DFT results

Task: estimate the rev-vdW-DF2//r2SCAN+rVV10 result for the reaction Ru(dmbd)(CO)3 → Ru(dmbd)(CO)2* + CO* (Ru(dmbd)(CO)3 = tricarbonyl(2,3-dimethylbutadiene)ruthenium) at a full inhibitor layer of butylphosphonic acid (bound by BuPO3H2 → PC4H10O3* + ½ H2; 5.4 per nm²) on bare Cu(111) (1.48 nm² cell) (remark: not checked against measurements; a surface atom is drawn up, over an unknown barrier; from a constrained structure, not a true saddle; the inhibitors move aside, over an unknown barrier).
Answer: transition-state energy relative to the separated reactants 3.52 eV and activation energy from the adsorbed state 3.90 eV

Task: estimate the r2SCAN+rVV10 result for atomic O adsorbed on hydroxylated monoclinic HfO2(-111), with 2.3 terminal OH, 2.3 bridging OH and 2.3 H2O per nm² (adsorbate loading of 0.76 per nm²).
Answer: net Bader charge of the adsorbate -0.64 e, vacuum energy level shift on adsorption 0.04 eV and absolute Hirshfeld spin moment of the adsorbate 0.00 Bohr magnetons

Task: estimate the r2SCAN with half a core hole result for the mean spectrum of 8 random O atoms in a-InGaZnO$_{4}$ (cooling rate 3 K/ps) (melt-quench model no. 4, without defects, 1 eV smearing, energy calibration from the experimental ZnO peak position) (remark: such values missed their lab check; a learned potential made the glass).
Answer: E$_{onset}$ (O K-edge, σ = 0.25 Mb) 532.13 eV, spectral centroid E$_{c}$ of the oxygen K-edge absorption in the range 528 to 548 eV 538.88 eV and O K-edge XAS peak position (only peak) 536.7 eV

Task: estimate the HSE06 on r2SCAN geometries result for a Zn atom (bonded to 3 O; 3.69 Å from the defect) at an O vacancy holding one H (charge -1; as H on metal; the missing O was bonded to 4 Zn; nearest metals Zn at 1.7 Å, Zn at 2.1 Å, Zn at 2.2 Å, Zn at 2.7 Å and Ga at 3.1 Å) in amorphous oxide of Ga and Zn in the atomic ratio 1:5 (remark: such values missed their lab check; a learned potential made the glass; it may ionize in a larger cell; metals trap two of the electrons, and in HSE06 such forms are almost never as stable as charge +1).
Answer: electric quadrupole interaction constant C_Q(⁶⁷Zn) 48.0 MHz

Task: estimate the optB88-vdW//rev-vdW-DF2 result for SiH3F adsorbed on Mo/Si-terminated tetragonal MoSi2(110) (remark: the same calculation in rev-vdW-DF2 missed its lab check).
Answer: adsorption energy E$_{ads}$ (negative = bound) -1.21 eV and energy of formation from HF(g), SiH$_{4}$(g) and H$_{2}$(g) -2.37 eV

Task: estimate the r2SCAN-D4/SMD//B3LYP-D4 result for hydrolytic cleavage of the silicon–nitrogen bond of the SiCN model compound Si(CH$_{2}$SiH$_{3}$)(OH)$_{2}$-NHSiH$_{3}$ by H2O in an aqueous medium (3 additional explicit water molecules, pure water, direct pathway without an adduct) (remark: this method missed its lab check; the change with temperature is unreliable; ωB97M-V's Si-N barriers are far below those from measured etch rates).
Answer: per-bond log10 TST rate (rate in s⁻¹) in water alone at T = 80 °C -1.3 and per-bond log10 TST rate (rate in s⁻¹) in water alone at T = 160 °C -0.3

Q: What does HSE06 on r2SCAN geometries give for an O atom (bonded to 1 Ga and 3 Zn; to 1 Ga and 2 Zn without the defect; 2.30 Å from the defect) at an O vacancy (charge +2; the missing O was bonded to 1 Ga and 3 Zn; nearest metals Ga at 2.1 Å, Zn at 2.2 Å, Zn at 2.2 Å, Zn at 2.2 Å and Ga at 3.0 Å) in amorphous Ga-Zn oxide (Ga:Zn = 1:1) (remark: such values missed their lab check; a learned potential made the glass; includes a lasting rearrangement of the glass)?
A: The ¹⁷O quadrupole coupling constant (C_Q) is -2.59 MHz.

Task: estimate the ωB97M-V//ωB97X-D3(BJ) result for gaseous WO(NMe2)2⁻ (anion of: bis(dimethylamido)oxotungsten).
Answer: multiplicity of the most stable spin state 2